formula & space group & system & theory & remark & surface energy σ [J m-2] \\
\hline
B20 FeSi (001) surface & - & 8.9 Å film & rev-vdW-DF2 & doubtful: it includes the strain energy of another functional's geometry & 2.7 \\
LaPd2Ge2 (100) surface & I4/mmm, #139 & 6.6 Å film & WC & doubtful: it includes the strain energy of another functional's geometry & 1.4 \\
RhTe2 (100) surface & Pnnm, #58 & 10.8 Å film & DFT-PBEsol & - & 1.0 \\
CoCu4 (100) surface & C2/m, #12 & 3.7 Å film & MEAM (force field) & - & 1.5 \\
YAuPb & F-43m & (110) surface, 9.5 Å film & DFT-PBEsol & - & 1.2 \\
NaYAgIn & P4mm & (110) surface, 10.3 Å film & DFT (LDA) & doubtful: it includes the strain energy of another functional's geometry & 0.8 \\
ordered PtS0.5SeTe0.5 (010) surface & Cm, #8 & 7.6 Å film & DFT-PBEsol & - & 1.0 \\
ThNi2P2 (100) surface & P4/nmm, #129 & 4.1 Å film & DFT-r2SCAN & - & 1.2 \\
LiB2C4 (010) surface & Amm2, #38 & 7.9 Å film & PET-OMAD-S (machine-learned potential) & - & 3.8 \\
ordered TaAs0.5P0.5 (11-20) surface & P-6m2, #187 & 8.3 Å film & revPBE & doubtful: it includes the strain energy of another functional's geometry & 2.2 \\
α-CaH2 (010) surface & - & 5.3 Å film & DFT-PBE & doubtful: it includes the strain energy of another functional's geometry & 0.7 \\
SiGe5C6 (10-10) surface & P31m, #157 & 14.3 Å film & PET-OMat-S (machine-learned potential) & - & 1.1 \\
Pb3GeSn2 & Imm2 & (010) surface, 13.9 Å film & MACE-MPA-0 (machine-learned potential) & - & 0.4 \\
rock-salt TiN & Fm-3m & (001) surface, 10.6 Å film & DFT-PBE & - & 1.3 \\
LiNbO3-type LiTaO3 (11-20) surface & - & 10.3 Å film & DFT-PBE & doubtful: it includes the strain energy of another functional's geometry & 1.1 \\
AlN (11-20) surface & - & 4.7 Å film & MACE-MPA-0 (machine-learned potential) & - & 2.2 \\